Calculated properties

When a (100)-oriented surface of YMn2PN (space group Cmcm) (3.6 Å thick) is calculated with SOGGA, the near-E_F spin polarization is -35.86 % and the largest atomic spin magnetic moment is 3.617 μ_B.

When a (111)-oriented surface of Mg6In2N (space group Fm-3m) (5.1 Å thick) is calculated with HSEsol (remark: doubtful), the electronic density of states near the Fermi level (within about 0.2 eV) is 0.418 states/eV per atom.

We ran r2SCAN meta-GGA on a neutral Ni vacancy in Mg2NiAg (space group P4/mmm) (32-atom cell) and found that its electronic density of states near the Fermi level (within about 0.4 eV) is 0.393 states/eV per atom.

We ran r2SCAN meta-GGA on the (100) surface of HfFeP (space group Pnma) (15.5 Å film) and found that its workfunction is 4.8 eV.

When Co incorporated on the Ag sublattice in AgNCO (space group R-3) (1-in-6 replacement) is calculated with r²SCAN+rVV10, the energy of substitution is 0.1 eV.

When a (110)-oriented surface of V4Ru3Co (space group P4/mmm) (10.5 Å thick) is calculated with MACE-MPA-0 (machine-learned potential), the specific surface energy is 2.0 J/m².

We ran r2SCAN meta-GGA on Cu incorporated on the Ni sublattice in Sc3Ni2Ga (space group P4/mmm) (1-in-8 replacement) and found that its electronic density of states near the Fermi level (within about 0.4 eV) is 0.602 states/eV per atom.

When Y4AsTe3 (space group I4/mmm) is calculated with DFT (PBEsol) (remark: without LO-TO splitting), the highest phonon wavenumber at q = 0 (without LO–TO splitting) is 219 cm^-1.